Q: What does r²SCAN + T-matrix and Boltzmann transport give for Fe in an interstitial position (Fe(i)) in alpha-gallium sesquioxide in R-3c (defect conc. 1E20/cm3, q = +2, 4 unpaired e⁻, excl. free-carrier scattering) (remark: this method missed its lab check on dopants that give free carriers; the defect's scattering is probably a little low; leaves out scattering by the defect's spin or reorientation)?
A: The in-plane (⊥ c) lattice thermal conductivity at 300 K is 12.1 W/mK and the κL ∥ c at 300 K is 13.1 W/mK.

Q: What does harmonic transition-state theory on optB88-vdW//rev-vdW-DF2 give for breakdown of CCCC already adsorbed on Si-terminated CoSi2(111) into CCC* and adsorbed C (remark: the same calculation in rev-vdW-DF2 missed its lab check on barriers; the surface itself rearranges; the saddle has no imaginary mode on a rigid slab)?
A: The log10 of the forward rate coefficient in s⁻¹ at 200 °C is -5.5, the log10 of the forward rate coefficient in s⁻¹ at 300 °C is -2.2, the log10 of the forward rate coefficient in s⁻¹ at 400 °C is 0.1 and the lg(k_rev/s⁻¹) at 300 °C, site-normalised, unit coverages is 9.1.